Computed values

DFT-r2SCAN run on amorphous Ga-Zn oxide (Ga:Zn = 5:1), O atom (bonded to 3 Ga; 2.08 Å from the defect) at an O vacancy (charge 0; the missing O was bonded to 3 Ga; nearest metals Ga at 1.6 Å, Ga at 1.7 Å, Ga at 2.1 Å, Zn at 2.8 Å and Ga at 3.0 Å) (remark: not checked against measurements; a learned potential made the glass; with the core hole its sign may differ) finished: O 1s binding energy shift in the initial-state approximation, relative to the O mean in the pristine film = -0.23 eV, initial-state ΔBE(O 1s) vs. the same atom without the defect = 0.26 eV
DFT-r2SCAN run on amorphous Ga-Zn mixed oxide with a molar Ga-to-Zn ratio of 2:1, O atom (bonded to 3 Ga; 3.00 Å from the defect) at interstitial H (charge -1; as a hydroxyl; nearest metals Ga at 2.4 Å, Ga at 2.6 Å, Ga at 2.8 Å, Ga at 2.9 Å and Ga at 3.1 Å) (remark: not checked against measurements; a learned potential made the glass; metals trap two of the electrons; without the cell's charged background, about 0.2 eV higher per unit of positive charge; with the core hole its sign may differ) finished: O 1s binding energy shift in the initial-state approximation, relative to the O mean in the pristine film = 0.15 eV, initial-state ΔBE(O 1s) vs. the same atom without the defect = 0.21 eV